Computed values

## Fddd TiGe2(001) on R3m NiS(10-11), fit 3
r2SCAN+rVV10 results
work of separation W_sep: 2.06 J m⁻²
closest atomic contact across the interface: 2.27 Å
ΔΦ (TiGe2 relative to NiS): -1.07 eV

## InP(111)A covered by LiI(111), coincidence cell 4
r2SCAN+rVV10 with HSE06 band edges results
valence band offset (LiI relative to InP): -0.872 eV
conduction band offset (LiI relative to InP): 2.71 eV

## monolayer WSi2N4 on Mg(0001)
r2SCAN+rVV10 results
work per unit area to rigidly separate the interface: 0.212 J m⁻²
interfacial separation d_int: 3.86 Å
contact work function: 3.89 eV
vacuum level shift on adding the 2D layer: -0.295 eV

## TiN(001)–TaN(11−20) (ε-TaN type) interface
r2SCAN+rVV10 results
work of separation W_sep: 1.43 J m⁻²
metal–substrate work of adhesion Wa (not exceeding 2σ_metal): 1.43 J m⁻²
angle of contact: 101 deg
equilibrium interface separation deq: 2.24 Å

## tetragonal yttrium sulfide fluoride
an optimally tuned hybrid (PBE-based, with a spin-orbit correction) results
computed band gap indirectness (E_dir − Eg) from the optimally tuned hybrid: 0.00 eV

## In0.6875Ga0.3125As0.3125P0.6875/InP on InP(001)
HSE06 with spin–orbit coupling results
conduction band offset (InP relative to In0.6875Ga0.3125As0.3125P0.6875): 0.0774 eV
valence band offset (In0.6875Ga0.3125As0.3125P0.6875 relative to InP): 0.221 eV
computed Eg(In0.6875Ga0.3125As0.3125P0.6875): 1.09 eV
computed Eg(InP): 1.38 eV

## AlN(10-10) covered by 6H SiC(10-10)
r2SCAN+rVV10 with HSE06 band edges results
valence band offset (SiC relative to AlN): 1.90 eV
conduction band offset (SiC relative to AlN): -0.832 eV

## Re(10-10) on cubic GaN(100)
r2SCAN+rVV10 results
closest atomic contact across the interface: 2.01 Å
dipole potential step across the interface: -2.22 eV